Calculated properties

[r2SCAN with HSE06 band edges] tungsten trioxide (P21/c), Rh_W, atoms exchanged with reservoirs of the pure elements (remark: not checked against measurements): formation energy with the Fermi level at midgap = 8.52 eV, most stable charge state with the Fermi level at midgap = -1 e
[rev-vdW-DF2 with HSE06 band edges] monoclinic As2Se3 (P21/c), interstitial Mn, with the pure elements as reservoirs (remark: a lower state may be missing; not checked against measurements): formation energy with the Fermi level at midgap = 0.24 eV, most stable charge state with the Fermi level at midgap = 2 e
[rev-vdW-DF2 with HSE06 band edges] ordered In0.5Al0.5P (P-4m2), substitutional Er impurity at the In site, with the pure elements as reservoirs (remark: the guest's 4f shell is frozen; not checked against measurements): formation energy with the Fermi level at midgap = -1.00 eV, most stable charge state with the Fermi level at midgap = 0.00 e
[r2SCAN with HSE06 band edges] ordered Ga0.125Al0.875N (Cm), Ag_i, ordered compound, μ_i set to the pure elements (remark: a lower state may be missing; not checked against measurements): formation energy with the Fermi level at midgap = 7.65 eV, most stable charge state with the Fermi level at midgap = 1 e
[HSE06] tetragonal barium titanate (P4mm), Rh_Ba, atoms exchanged with reservoirs of the pure elements (remark: the perfect host is probably unstable at 0 K; a hybrid suits this metal reservoir poorly; not checked against measurements): formation energy with the Fermi level at midgap = 6.47 eV, most stable charge state with the Fermi level at midgap = 1 e, E_form at the VBM (q = +3) = 3.81 eV, E_form at the VBM (q = +2) = 4.10 eV, E_form at the VBM (q = +1) = 4.80 eV, E_form at the VBM (q = 0) = 6.66 eV
[HSE06] hexagonal lanthanum oxide, Co_i, atoms exchanged with reservoirs of the pure elements (remark: a lower state may be missing; a hybrid suits this metal reservoir poorly; not checked against measurements): formation energy with the Fermi level at midgap = 1.82 eV, most stable charge state with the Fermi level at midgap = 1 e, E_form at the VBM (q = +4) = -4.30 eV, E_form at the VBM (q = +3) = -3.83 eV, E_form at the VBM (q = +2) = -3.23 eV, E_form at the VBM (q = +1) = -0.80 eV
[HSE06] Mg3CdTe4 (P-43m), B on Te's site, an ordered alloy, with the pure elements as reservoirs (remark: not checked against measurements): formation energy with the Fermi level at midgap = 6.12 eV, most stable charge state with the Fermi level at midgap = -1 e, E_form at the VBM (q = +4) = 3.85 eV, E_form at the VBM (q = +3) = 3.92 eV, E_form at the VBM (q = +2) = 4.51 eV, E_form at the VBM (q = 0) = 6.16 eV
[HSE06] zincblende aluminum antimonide, Sr_Al, atoms exchanged with reservoirs of the pure elements (remark: not checked against measurements): formation energy with the Fermi level at midgap = 0.73 eV, most stable charge state with the Fermi level at midgap = -1 e, E_form at the VBM (q = 0) = 1.05 eV, E_form at the VBM (q = -1) = 1.61 eV
[r2SCAN with HSE06 band edges] ordered Mg0.125Zn0.875Se (F-43m), C_i, ordered compound, μ_i set to the pure elements (remark: a lower state may be missing; not checked against measurements): formation energy with the Fermi level at midgap = 5.39 eV, most stable charge state with the Fermi level at midgap = 0.00 e
[HSE06] ordered Ga0.875Al0.125As (F-43m), Co_Al, ordered compound, μ_i set to the pure elements (remark: a hybrid suits this metal reservoir poorly; not checked against measurements): formation energy with the Fermi level at midgap = 0.93 eV, most stable charge state with the Fermi level at midgap = -1 e, E_form at the VBM (q = 0) = 1.49 eV, E_form at the VBM (q = -1) = 1.67 eV
[r2SCAN with HSE06 band edges] zinc-blende GaP (F-43m), Cd on Ga's site, with the pure elements as reservoirs (remark: not checked against measurements): formation energy with the Fermi level at midgap = 1.04 eV, most stable charge state with the Fermi level at midgap = -1 e
[rev-vdW-DF2 with HSE06 band edges] ordered Mg0.25Zn0.75Se (P-43m), Ti_Mg, ordered compound, μ_i set to the pure elements (remark: not checked against measurements): formation energy with the Fermi level at midgap = 1.15 eV, most stable charge state with the Fermi level at midgap = 1 e